DFT results

Calculations on orthorhombic RbLiPuTe3 (Cmcm, no. 63) with r2SCAN+rVV10 yield a me*[001] of 1.8 m0 and an effective mass of electrons along the crystallographic a axis of 4.6 m0.